First-principles data

Crystal & Case & Method & Remark & E(+1/0) − EV, with EV of amorphous Al2O3 [eV] \\
\hline
Si substituting for Al near the a-Al2O3/a-SiO2 interface & distance to interface 2 = 1.7 Å, in a-Al2O3, O coordination number 4 & TASK & one site in one model; a metastable level in HSE06; includes a wider rearrangement of the stack; not converged with the cell's size; the same calculation in HSE06 missed its lab check & 4.86 \\